Ti$_{2}$SnN (space group P6$_{3}$/mmc) by r²SCAN => formation energy -1.2 eV/atom
CoPdSb$_{6}$ (space group C2/m) by r²SCAN+rVV10 => states at the Fermi level 0.41 per eV per atom
LaNi$_{2}$GaAs (space group P4/nmm) by r²SCAN => absorption of a small sphere in water (400 to 700 nm) 20 μm²/μm³, absorption of a small sphere in water (700 to 1350 nm) 7.8 μm²/μm³
hilgardite-type Eu$_{2}$B$_{5}$O$_{9}$Br by r²SCAN => bulk modulus 77 GPa